Calculations on cubic Hf$_{4}$Ta$_{4}$MnFe$_{7}$ in P$\bar{4}$3m with r²SCAN yield a formation energy per atom of -0.09 eV per atom.
With PBEsol, we obtain for rhombohedral MgCd$_{4}$S$_{3}$Te$_{2}$ in R3m (on the lattice of MgZn4S3Te2) a computed bandgap of 0.23 eV.